Simulation summary

| crystal | space group | theory | result |
|---|---|---|---|
| Ca7N2Sn3 | #65 | DFT-r2SCAN | zz component of the N electric-field-gradient tensor in its principal axis system 0.99 ×10²¹ V/m²; asymmetry parameter η of the N EFG tensor 0.66; abs(CQ) for N 0.490 MHz; highest nuclear quadrupole resonance frequency of nitrogen 0.449 MHz |
| AuPt6V | #123 | DFT-r2SCAN | zz component of the V electric-field-gradient tensor in its principal axis system -1.27 ×10²¹ V/m²; asymmetry parameter η of the V EFG tensor 0.00; abs(CQ) for V 1.59 MHz; highest nuclear quadrupole resonance frequency of vanadium 0.341 MHz |
| Pd9SbSc2 | #123 | DFT-r2SCAN | zz component of the Sc electric-field-gradient tensor in its principal axis system 0.36 ×10²¹ V/m²; asymmetry parameter η of the Sc EFG tensor 0.00; abs(CQ) for Sc 1.89 MHz; highest nuclear quadrupole resonance frequency of scandium 0.406 MHz; zz component of the Sb electric-field-gradient tensor in its principal axis system 2.56 ×10²¹ V/m²; asymmetry parameter η of the Sb EFG tensor 0.00 |
| As2Au3F18 | #14 | r²SCAN+rVV10 | zz component of the As electric-field-gradient tensor in its principal axis system 9.00 ×10²¹ V/m²; asymmetry parameter η of the As EFG tensor 0.21; abs(CQ) for As 67.7 MHz; highest nuclear quadrupole resonance frequency of arsenic 34.1 MHz |